* Ag₃InP₂O₈ (space group C2/m, no. 12), +3% (001) biaxial strain, out-of-plane dimension fixed: DFT-LDA hole mass (harmonic mean over directions) 2.574 m_e